Computed values

compound	space group	functional	volume per atom [A^3/atom]
monoclinic Zr₂SnPtS₈	No. 12	rev-vdW-DF2	22
zinc-blende HfC	-	PBEsol	16
HfTiSn2O8	Imm2	MACE-MPA-0+D3(BJ) (machine-learned potential)	12
Nb2AlC MAX phase	P63/mmc	r2SCAN	15